DFT results

VSi2 (space group P6222), unsupported 1.13-nm-thick nanosheet with (10-10) faces, made, 17-atomic-layer slab with two Si-terminated surfaces, each cleaved 0.64 Å above the underlying Si layer by RPBE on rescaled r²SCAN geometries (remark: not checked against measurements) => E − E_bulk per atom (0 K, μ of excess atoms set to that of diamond-cubic Si) 0.252 eV atom⁻¹, excess energy normalized by nominal surface area (T = 0 K, extra atoms referred to diamond-phase Si) 1.79 J/m²
monoclinic HfO2, C_O-Ti_Hf, charge -1, spin 1/2, on the O site with 4 Hf at a mean 2.20 Å, about C1 symmetry, nucleus: O with 3 Hf at 2.11 to 2.18 Å and 1 Ti at 2.31 Å, 2.55 Å from the atom with the most spin by hybrid DFT (HSE06) (remark: this charge is never the stable one) => ¹⁷O isotropic hyperfine coupling constant -28.3 MHz, anisotropic ¹⁷O hyperfine coupling constant b (A∥ = a + 2b) -10.2 MHz, e²qQ/h for ¹⁷O -1.22 MHz, ηQ 0.33, local spin population from Voronoi analysis 0.063 electrons, integrated s spin density inside the atomic PAW sphere 0.004 electrons
beta-Ga2O3 (space group C2/m), Cd_Ga, charge 0, spin 1/2, on the Ga site with 6 O at a mean 2.00 Å, about C1 symmetry, nucleus: Ga with 6 O at 1.94 to 2.03 Å, 2.02 Å from the atom with the most spin by hybrid DFT (HSE06) => ⁶⁹Ga nuclear quadrupole coupling eQV_zz/h 11.0 MHz, ηQ 0.79, local spin population from Voronoi analysis -0.005 electrons, integrated s spin density inside the atomic PAW sphere -0.003 electrons, spin-up minus spin-down p occupation in the atom's PAW sphere -0.004 electrons
bare W(110), C atom (in C2H6N; bonded to 3 H and N; one of 2 alike) of the adsorbed product of the step Ta(NMe2)5 → Ta(NMe2)4* + NMe2*, coverage 0.88 per nm² by r²SCAN on r²SCAN+rVV10 geometries (remark: the product may have lower forms) => ground-state q_Bader(C) 0.37 e, net Bader charge of the core-ionized carbon atom, core-hole charge included -0.76 e, extra electrons in the adsorbate's Bader volumes with the core hole relative to the ground state (overestimate of charge transfer) 0.61, peak-to-peak variation of the initial-state carbon 1s shift among like atoms 0.33 eV